Calculated properties

Q: What does LDA on r2SCAN+rVV10 geometries give for an unsupported 6-cation-layer Hf0.5Zr0.5O2 (-111) slab cleaved from the monoclinic P21/c phase (Hf and Zr in alternate planes, with 2 H2O taken up on each face, doped with 1 Sr for Hf and 1 O vacancy per 44 Å² cell, dopants in the outermost cation layer at the face with the higher vacuum level before doping) (remark: the same calculation in r2SCAN+rVV10 missed its lab check)?
A: The segregation energy from the film's middle (negative if favorable) is -2.099 eV per Sr.

Q: What does r2SCAN+rVV10 give for I41/amd TiO2 (anatase) as a freestanding (101) slab 6 cation layers thick (2x1 cell, bare film, Sr-doped at 1 Ti sites with 1 O vacancy, cell area 39 Å², dopants in the 2nd cation layer) (remark: this method missed its lab check)?
A: The segregation energy from the film's middle (negative if favorable) is -0.470 eV per Sr.